| Compound | Space group | System | Functional | Volume [Å³ per atom] |
|---|---|---|---|---|
| K4ThSe4 | C2/m | - | SevenNet-l3i5+D3(BJ) (machine-learned potential) | 35.4 |
| Ba3As2Sb | P-62m, #189 | ε_biax = -3.6% in the (10-10) plane | PET-OMat-S (machine-learned potential) | 38.0 |
| SnCoCuTe4 | Imma, #74 | - | DFT-PBEsol | 25.2 |
| YNi3Si2 | P6/mmm | - | PET-OMat-S (machine-learned potential) | 13.9 |